DFT results

## wurtzite GaN with Be on 8.33% of the cation sites and Hf on 8.33% of the cation sites, stress-free, one quasi-random Ga40Be4Hf4N48 cell
DFT-HSE06 results
remark: the same calculation in r2SCAN+rVV10 missed its lab check
optical permittivity perpendicular to c: 5.24
optical permittivity along c: 5.41

## wurtzite GaN co-doped with Ca (4.17% of cation sites) and Sn (4.17% of cation sites), stress-free, one quasi-random Ga44Ca2Sn2N48 cell
DFT-r2SCAN results
remark: the same calculation in r2SCAN+rVV10 missed its lab check
optical permittivity perpendicular to c: 5.52
optical permittivity along c: 5.68